Computed values

According to rev-vdW-DF2, Al2CS (11-20) (space group No. 166) (4.8 Å film) has an electronic density of states near the Fermi level (within about 0.2 eV) of 0.282 states/eV per atom.

At the vdW-DF2 level, L12 PdAu3 (111) (space group No. 221) (7.1 Å film) (remark: doubtful) shows an electronic density of states near the Fermi level (within about 0.2 eV) of 0.268 states/eV per atom.

According to PBEsol, 1H-CaAlSi (space group P-6m2) has an electronic density of states near the Fermi level (within about 0.2 eV) of 0.339 states/eV per atom and a ⟨vF⟩ of 6.645 10⁵ m/s.

At the AM05 level, YAlSi (100) (space group No. 63) (8.0 Å film) shows an electronic density of states near the Fermi level (within about 0.2 eV) of 0.475 states/eV per atom.

At the LDA+SOC level, LaGa2 (space group No. 191) shows an electronic density of states near the Fermi level (within about 0.2 eV) of 0.565 states/eV per atom and a ⟨vF⟩ of 4.562 10⁵ m/s.

According to r²SCAN, NbSiAs (100) (space group No. 129) (3.5 Å film) has an electronic density of states near the Fermi level (within about 0.2 eV) of 0.737 states/eV per atom.

According to rev-vdW-DF2, a nanosheet of 3R-niobium disulfide (space group No. 160) (1 layer) has an electronic density of states near the Fermi level (within about 0.2 eV) of 0.886 states/eV per atom.

According to PBE, L10 NiPt (110) (5.8 Å film) has an electronic density of states near the Fermi level (within about 0.2 eV) of 1.689 states/eV per atom, a spin polarisation near the Fermi level of -47.32 % and a largest atomic spin magnetic moment of 0.846 Bohr magnetons.

At the r²SCAN level, MgGdGa (10-10) (space group No. 189) (6.3 Å film) (remark: doubtful) shows an electronic density of states near the Fermi level (within about 0.2 eV) of 0.502 states/eV per atom and a spin polarisation near the Fermi level of -5.06 %.

According to rev-vdW-DF2, a nanosheet of MnTiSe3 (space group No. 160) (1 layer) (remark: not the ground state) has an electronic density of states near the Fermi level (within about 0.2 eV) of 0.667 states/eV per atom, a spin polarisation near the Fermi level of 51.48 % and a largest atomic spin magnetic moment of 3.892 Bohr magnetons.

According to PBEsol, ZrPtGe2 (100) (space group No. 31) (6.1 Å film) has an electronic density of states near the Fermi level (within about 0.2 eV) of 0.496 states/eV per atom.

According to PBEsol, the (010) surface of Pt3Se4Te2 (space group C2/m) (5.8 Å film) has an electronic density of states near the Fermi level (within about 0.2 eV) of 0.409 states/eV per atom.

According to r²SCAN+D3(BJ), Sc2VN3 (10-10) (space group No. 164) (5.3 Å film) has an electronic density of states near the Fermi level (within about 0.2 eV) of 0.438 states/eV per atom.

At the r²SCAN level, monoclinic cobalt monogermanide (100) (5.7 Å film) shows an electronic density of states near the Fermi level (within about 0.2 eV) of 0.730 states/eV per atom.

At the r²SCAN level, Ni3Te2 (010) (space group No. 11) (7.6 Å film) shows an electronic density of states near the Fermi level (within about 0.2 eV) of 0.981 states/eV per atom.

According to PBEsol, the (111) surface of LaIn3 (space group Pm-3m) (5.4 Å film) has an electronic density of states near the Fermi level (within about 0.2 eV) of 0.534 states/eV per atom.

According to r²SCAN, Nb3V (space group No. 51) has an electronic density of states near the Fermi level (within about 0.2 eV) of 1.349 states/eV per atom.

According to LDA, the (11-20) surface of Al2NP (space group R-3m) (6.3 Å film) has an electronic density of states near the Fermi level (within about 0.2 eV) of 0.146 states/eV per atom.

According to PBEsol, TaNbC (space group No. 156) has an electronic density of states near the Fermi level (within about 0.2 eV) of 0.304 states/eV per atom.

According to LDA, Ta2NbIr (110) (space group No. 225) (4.5 Å film) has an electronic density of states near the Fermi level (within about 0.2 eV) of 1.080 states/eV per atom.

According to r²SCAN+D3(BJ)-ATM, the (110) surface of MoRu (space group Pm-3m) (13.2 Å film) (remark: doubtful: the cells may differ in a second way, such as a distortion that only some of them made, so their differences needn't come from the stated change) has an electronic density of states near the Fermi level (within about 0.2 eV) of 1.143 states/eV per atom.

According to PBE, gold (311) (13.8 Å film) has an electronic density of states near the Fermi level (within about 0.2 eV) of 0.298 states/eV per atom.

At the LDA level, the (010) surface of WTiO4 (space group Cmmm) (10.4 Å film) shows an electronic density of states near the Fermi level (within about 0.2 eV) of 0.713 states/eV per atom.

According to PBE, LaMnSi2 (001) (space group No. 63) (6.0 Å film) has an electronic density of states near the Fermi level (within about 0.2 eV) of 0.532 states/eV per atom, a spin polarisation near the Fermi level of -30.16 % and a largest atomic spin magnetic moment of 2.982 Bohr magnetons.

At the rVV10 level, tantalum digermanide (space group No. 180) shows an electronic density of states near the Fermi level (within about 0.2 eV) of 0.364 states/eV per atom.

At the PBEsol+SOC level, omega-zirconium (0001) (5.2 Å film) shows an electronic density of states near the Fermi level (within about 0.2 eV) of 1.607 states/eV per atom.

At the PBEsol level, hexagonal close-packed platinum shows an electronic density of states near the Fermi level (within about 0.2 eV) of 1.971 states/eV per atom and a ⟨vF⟩ of 3.613 10⁵ m/s.

At the PBEsol level, RuPdGeSi (100) (space group No. 4) (14.4 Å film) shows an electronic density of states near the Fermi level (within about 0.2 eV) of 0.315 states/eV per atom.

At the PBEsol level, the (100) surface of PdAg2 (space group C2/m) (6.9 Å film) shows an electronic density of states near the Fermi level (within about 0.2 eV) of 0.391 states/eV per atom.

According to LDA, orthorhombic cobalt monophosphide (100) (5.0 Å film) has an electronic density of states near the Fermi level (within about 0.2 eV) of 0.852 states/eV per atom.

According to LDA, a nanosheet of TlGaSeTe (space group No. 164) (3 layers) has an electronic density of states near the Fermi level (within about 0.2 eV) of 0.139 states/eV per atom.

According to PBE, L12 FePd3 (111) (space group No. 221) (4.5 Å film) has an electronic density of states near the Fermi level (within about 0.2 eV) of 1.055 states/eV per atom, a spin polarisation near the Fermi level of -59.14 % and a largest atomic spin magnetic moment of 3.323 Bohr magnetons.